Computed values

Q: What does r²SCAN give for orthorhombic Hf₃GeO in Cmcm?
A: The mean atomic volume is 16.0 Å³ per atom.

Q: What does HSE06+D3 give for rhombohedral C₄F₆ in R3̄m (under 6 GPa pressure)?
A: The mean atomic volume is 10.6 Å³ per atom.

Task: estimate the r²SCAN result for rhombohedral In₆GaAs₇ in R3.
Answer: mean atomic volume 27.6 Å³ per atom

Q: What does PET-OMAD-S (machine-learned potential) give for orthorhombic GeSiC in Ima2?
A: The mean atomic volume is 13.5 Å³ per atom.